| formula | system | theory | Wiberg bond order from Ga to Cl |
|---|---|---|---|
| [GaCl₄]⁻(aq) | tetrahedral, singlet | ωB97M-V/SMD//B3LYP-D4 with no outer waters | 0.79 |